Crystal	Case	Theory	Result
TiHNCl adsorbed on N/Ti-terminated TiN(100)	-	rev-vdW-DF2	nearest surface N distance from adsorbate Ti 1.97 Å; shortest Ti(adsorbate)–Ti(surface) bond length 2.74 Å; nearest surface Ti distance from adsorbate Cl 2.67 Å; nearest surface Ti distance from adsorbate H 1.97 Å; nearest surface Ti distance from adsorbate N 1.89 Å; Ti–Cl bond length in the adsorbate 2.37 Å
Y/Ta co-doped tetragonal HfO₂ (P42/nmc) with 3.12% Y and 3.12% Ta on the cation sites	no applied stress, one SQS realization with cell contents Hf₃₀YTaO₆₄	r2SCAN+rVV10	effective CN of Y 7.6; average bond length of Y 2.295 Å; effective CN of Hf 6.6; average bond length of Hf 2.136 Å; effective CN of Ta 4.9; average bond length of Ta 1.960 Å